Calculated properties

RPBE at r²SCAN's lattice run on beta-Si3N4 (P63/m), Ge on Si's site next to interstitial H, charge -1, Cs symmetry finished: H–N bond length at the defect = 1.016 Å, H···N distance from the defect H atom to the nearest acceptor it points toward = 2.24 Å
HSE06 at r²SCAN's lattice run on wurtzite gallium mononitride, Hᵢ defect, charge state +1, C_3v symmetry finished: H–N bond length at the defect = 1.006 Å